formula, space group, method, compression modulus [GPa]
tetragonal Ta2CrB2, P4/mbm, PBEsol, 298
Ti3W13, Amm2, r2SCAN, 272